DFT results

Mo$_{6}$RuAg (space group Pm$\bar{3}$, No. 200) by PET-OMat-S (machine-learned potential) → shear modulus (Hill average) 76.00 GPa, Young's modulus (Hill average) 205.8 GPa, elastic constant C11 370.7 GPa, elastic constant C12 165.9 GPa, elastic constant C44 62.17 GPa, Poisson's ratio (Hill average) 0.354
CdY$_{2}$SiO$_{6}$ (space group R$\bar{3}$, No. 148) by GGA-PBEsol → shear modulus (Hill average) 49.71 GPa, Young's modulus (Hill average) 133.7 GPa, elastic constant C11 284.7 GPa, elastic constant C12 145.0 GPa, elastic constant C13 61.72 GPa